Simulation summary

Calculations on a (11-20) thin film of CuMg2Ca2 (about 8 Å thick (on the ordered crystal's own axes), with Sr for the outermost Ca) with HSE yield a work function φ of 3.1 eV.
Calculations on RbGeVCl6 (P312) with GGA-PBEsol yield a magnetization M of 0.2 Bohr magnetons per atom.
With SevenNet-l3i5+D3(BJ) (machine-learned potential), we obtain for Sr2BaSi3O9 (#160) a Hill shear modulus of 87.74 GPa, an isotropic Young's modulus in the Voigt–Reuss–Hill (VRH) scheme of 216.0 GPa, a highest Gamma-point phonon wavenumber of the calculated cell of 844.8 1/cm, a ΔH_mix relative to BaSiO3 (R-3m) and SrSiO3 (R-3m) of 13.26 meV/atom, a Poisson's ratio ν_H in the Hill approximation of 0.231 and an aggregate compressional wave velocity V_P of 6.815 km s⁻¹.
With HSE, we obtain for a neutral Mg vacancy (next to 4 Te) in Mg2Zn2STe3 (Pm) (32-atom cell, from the pure elements) (remark: doubtful: it includes the strain energy of another functional's geometry) an energy of formation of 4.0 eV.
With HSE12s, we obtain for SnAu6Pd (#187) a near-Fermi-level density of states (DOS, window half-width ≈ 0.4 eV) of 0.251 states/eV per atom.
Calculations on the (100) surface plane of GaPd2CaGe (#129) (4.2 Å film) with HSE yield a theoretical electronic band gap of 0.0 eV.
With GGA-PBEsol, we obtain for neutral N_i in Ca3Sr2Ba (#123) (24-atom cell) a near-Fermi-level density of states (DOS, window half-width ≈ 0.4 eV) of 1.354 states/eV per atom.
Calculations on BiAu3Ca2 (#191) with r²SCAN (remark: doubtful: the k-mesh, or the interpolation on it, may be too coarse) yield a unit-cell edge length a of 9.664 Å and a c-axis length of 3.581 Å.